First-principles data

HSE06-D3(BJ) on r2SCAN+rVV10 geometries gives one N2 molecule on free-standing pristine hexagonal bilayer SiO2 (remark: r2SCAN+rVV10 missed its lab check on the few such cases measured; partly strain, at r2SCAN+rVV10's lattice constant) a permeation transition-state energy relative to the gas phase of 0.83 eV, a diffusion barrier through the sheet, starting from the physisorption site of 0.95 eV and an E(highest point of passage) − E(well inside the opening) of 0.67 eV.
HSE06-D3(BJ) on r2SCAN+rVV10 geometries predicts that one N2 molecule on free-standing monolayer 1H-MoS2 with one Mo vacancy (remark: r2SCAN+rVV10 missed its lab check on the few such cases measured; one such state, which may not be the lowest) has an energy relative to the free gas (chemisorbed) of 2.50 eV.
HSE06-D3(BJ) on r2SCAN+rVV10 geometries gives a single CO molecule on a free-standing h-BN monolayer with a pore formed by removing one six-membered ring and passivating each of the 6 edge atoms with one H (remark: r2SCAN+rVV10 missed its lab check on the few such cases measured; partly strain, at r2SCAN+rVV10's lattice constant) a permeation transition-state energy relative to the gas phase of 1.45 eV and a barrier to pass through the sheet from its deepest physisorption well of 1.56 eV.
HSE06-D3(BJ) on r2SCAN+rVV10 geometries predicts that an isolated Cl2 molecule on unsupported graphene with a V6 pore (one hexagon removed) lined by 6 O atoms in place of C (remark: r2SCAN+rVV10 missed its lab check on the few such cases measured; some fragments have no bond to the sheet; one such state, which may not be the lowest) has an energy relative to the free gas (dissociated) of 0.754 eV.
HSE06-D3(BJ) on r2SCAN+rVV10 geometries predicts that one Kr atom on substrate-free graphene with a hexagonal six-vacancy cluster and O_C substitutions at its 6 rim sites (remark: r2SCAN+rVV10 missed its lab check on the few such cases measured; partly strain, at r2SCAN+rVV10's lattice constant) has a permeation transition-state energy relative to the gas phase of 0.68 eV and a diffusion barrier through the sheet, starting from the physisorption site of 0.83 eV.
rev-vdW-DF2 on r2SCAN+rVV10 geometries gives a single helium atom on an unsupported h-BN monolayer missing one boron atom (remark: r2SCAN+rVV10 missed its lab check on the few such cases measured; partly strain, at r2SCAN+rVV10's lattice constant) a permeation transition-state energy relative to the gas phase of 1.95 eV and a diffusion barrier through the sheet, starting from the physisorption site of 1.98 eV.
HSE06-D3(BJ) on r2SCAN+rVV10 geometries predicts that one O2 molecule on free-standing monolayer 1H-WSe2 with two Se vacancies, one in each face and as close as they can be (remark: r2SCAN+rVV10 missed its lab check on the few such cases measured; one such state, which may not be the lowest) has an energy relative to the free gas (dissociated and chemisorbed) of -8.71 eV.
HSE06-D3(BJ) on r2SCAN+rVV10 geometries predicts that one He atom on free-standing graphene with a Stone-Wales defect (remark: r2SCAN+rVV10 missed its lab check on the few such cases measured; partly strain, at r2SCAN+rVV10's lattice constant) has a permeation transition-state energy relative to the gas phase of 5.47 eV and a diffusion barrier through the sheet, starting from the physisorption site of 5.49 eV.
r2SCAN+rVV10 gives one Ar atom on free-standing pristine hexagonal bilayer SiO2 (remark: r2SCAN+rVV10 missed its lab check on the few such cases measured) a permeation transition-state energy relative to the gas phase of 1.07 eV, a physisorption energy (negative if bound) of -0.119 eV, an energy at the minimum within the aperture relative to the separated gas and sheet of -0.032 eV, a diffusion barrier through the sheet, starting from the physisorption site of 1.19 eV and an E(highest point of passage) − E(well inside the opening) of 1.10 eV.
HSE06-D3(BJ) on r2SCAN+rVV10 geometries predicts that one He atom on free-standing monolayer 1H-MoS2 with two neighbouring S vacancies in the upper face (remark: r2SCAN+rVV10 missed its lab check on the few such cases measured; partly strain, at r2SCAN+rVV10's lattice constant) has a permeation transition-state energy relative to the gas phase of 4.89 eV and a barrier to pass through the sheet from its physisorption well on the upper side of 4.92 eV.
rev-vdW-DF2 on r2SCAN+rVV10 geometries gives one H2 molecule on free-standing monolayer 1H-WS2 with two S vacancies, one in each face and as close as they can be (remark: r2SCAN+rVV10 missed its lab check on the few such cases measured; one such state, which may not be the lowest) an energy relative to the free gas (dissociated and chemisorbed) of -0.27 eV.
RPBE-D3(0) on r2SCAN+rVV10 geometries predicts that one Ne atom on free-standing pristine monolayer 1T-HfS2 (remark: r2SCAN+rVV10 missed its lab check on the few such cases measured; bonds of the sheet break open; may not be converged; partly strain, at r2SCAN+rVV10's lattice constant) has a permeation transition-state energy relative to the gas phase of 4.26 eV and a diffusion barrier through the sheet, starting from the physisorption site of 4.30 eV.
HSE06-D3(BJ) on r2SCAN+rVV10 geometries predicts that one Ne atom on free-standing monolayer 1H-MoS2 with one S vacancy in the upper face (remark: r2SCAN+rVV10 missed its lab check on the few such cases measured; partly strain, at r2SCAN+rVV10's lattice constant) has a permeation transition-state energy relative to the gas phase of 8.30 eV and a barrier to pass through the sheet from its physisorption well on the upper side of 8.36 eV.
HSE06-D3(BJ) on r2SCAN+rVV10 geometries gives one Xe atom on free-standing monolayer h-BN with a six-atom hole (one ring) whose 6 rim atoms each carry one H (remark: r2SCAN+rVV10 missed its lab check on the few such cases measured; partly strain, at r2SCAN+rVV10's lattice constant) a permeation transition-state energy relative to the gas phase of 2.93 eV and a diffusion barrier through the sheet, starting from the physisorption site of 3.12 eV.
RPBE-D3(0) on r2SCAN+rVV10 geometries predicts that one Ar atom on free-standing graphene with a 21.8° tilt boundary of pentagons and heptagons (remark: r2SCAN+rVV10 missed its lab check on the few such cases measured; bonds of the sheet break open; partly strain, at r2SCAN+rVV10's lattice constant) has a permeation transition-state energy relative to the gas phase of 14.63 eV and a diffusion barrier through the sheet, starting from the physisorption site of 14.71 eV.
HSE06-D3(BJ) on r2SCAN+rVV10 geometries gives one Kr atom on free-standing monolayer h-BN with a triangular nine-atom hole (six B and three N) whose 9 rim atoms each carry one H (remark: r2SCAN+rVV10 missed its lab check on the few such cases measured; partly strain, at r2SCAN+rVV10's lattice constant) a permeation transition-state energy relative to the gas phase of 0.186 eV and a diffusion barrier through the sheet, starting from the physisorption site of 0.36 eV.